Calculated properties

wurtzite GaN, (Zn_Ga + Al_Ga) complex, charge 0, spin 1/2, about C1 symmetry, nucleus: Ga with 4 N at 1.93 to 1.96 Å, 1.95 Å from the atom with the most spin, the 3rd highest in isotropic coupling's size of 3 such by DD-PBE0 on HSE06 geometries -> quadrupole coupling eQVzz/h of ⁶⁹Ga 12.7 MHz, net spin on the atom (in its Voronoi cell) -0.004 electrons
beta-Ga₂O₃, (Li_Ga + Ca_Ga) complex, charge -2, spin 1/2, on the Ga site with 4 O at a mean 1.84 Å and the Ga site with 6 O at a mean 2.00 Å, about C1 symmetry, nucleus: Ga with 6 O at 1.84 to 2.12 Å, 4.14 Å from the atom with the most spin by hybrid DFT (HSE06) -> quadrupole coupling eQVzz/h of ⁶⁹Ga -26.5 MHz, field-gradient asymmetry η 0.65, net spin on the atom (in its Voronoi cell) 0.000 electrons, net d spin on the atom (in its PAW sphere) 0.001 electrons